First-principles data

1. BaSrCdB2O6 (space group Cm): DFT (PBEsol) G_H 37.63 GPa, E_VRH 99.41 GPa, Voigt-Reuss-Hill Poisson ratio ν_VRH 0.321, polycrystalline longitudinal sound velocity 5.159 km/s, transverse elastic wave velocity in the polycrystal 2.650 km/s
2. Cs2CaICl3 (space group Immm): r2SCAN meta-GGA largest normal-mode wavenumber at the simulation cell's Brillouin-zone center 255.8 cm⁻¹
3. orthorhombic Sr2NiO3 (space group Immm): PET-OMat-S (machine-learned potential) bulk modulus B_0 90 GPa
4. RhCd (space group P213): PET-OMat-S (machine-learned potential) formation enthalpy 0.11 eV atom⁻¹
5. CuAu-I ordered InGaAs2 (space group P-4m2), +2% uniaxial strain along [001]: DFT (PBEsol) (remark: without LO-TO splitting) maximum zone-center phonon frequency (no LO-TO splitting) 237 cm⁻¹
6. trigonal Na3In2GaO6 (space group P-31m), under uniaxial strain of +2% in the [0001] direction: GW (G0W0 from r2SCAN) computed bandgap energy 3.96 eV
7. monoclinic NaAgF2 (space group P21/m), under uniaxial strain of +1% in the [100] direction: r2SCAN+D3(BJ) elastic strain energy 0.285 meV per atom, uniaxial normal stress (compression negative) 0.691 GPa
8. Cs2KCo3Se6 (space group C2/m), -2.4% biaxial strain in the (100) plane: HSE06 hybrid DFT minimum optical phonon frequency ω_min at the Γ point (imaginary modes negative) 57.36 cm⁻¹
9. Mg2Zn3Te5 (space group I-4m2), -0.75% uniaxial strain along [110]: DFT (PBEsol) minimum optical phonon frequency ω_min at the Γ point (imaginary modes negative) 31.19 cm⁻¹, average ε_∞ 7.514, polarization-averaged long-wavelength refractive index 2.741
10. trigonal Zn2SeTe (space group P3m1): Stillinger-Weber (force field) minimum optical phonon frequency ω_min at the Γ point (imaginary modes negative) 44.21 cm⁻¹
11. Mg3ZrRh4 (space group P4/mmm): DFT-LDA formation enthalpy -0.66 eV atom⁻¹
12. MnPd5 (space group P-62m), +2.25% shear strain between [1-100] and [11-20]: r2SCAN meta-GGA (remark: not the ground state) total magnetic moment per atom 0.94 μB/atom